{"formula": "Ag₂CdSiS₄", "sg": "I4̄2m, tetragonal", "xc": "r2SCAN+rVV10", "density ρ [g cm⁻³]": 4.58, "energy relative to competing phases [meV/atom]": 15, "atomization energy per atom [eV/atom]": 3.65}